| Formula | Symmetry | Theory | Lattice constant a [Å] | Lattice constant c [Å] | Density [g/cm³] | Mean distance to the nearest neighbour [Å] | Shortest distance between two atoms [Å] | observed |
|---|---|---|---|---|---|---|---|---|
| Ag1 Bi1 S2 | R-3m | GGA-PBEsol | 3.990 | 18.47 | 7.452 | 2.744 | 2.717 | a = 4.07, c = 19.06 Å (β, matildite); Ag1 Bi1 S2 (matildite, P-3m1): density = 6.99 g/cm³ (calculated from X-ray cell) |